PdAu6In2 (C2/m) by HSE06 => average DOS within approximately ±0.2 eV of the Fermi level 0.230 states/eV per atom
Ba4Al6O12Te (I-43m) by HSE06 => theoretical lowest direct bandgap 3.741 eV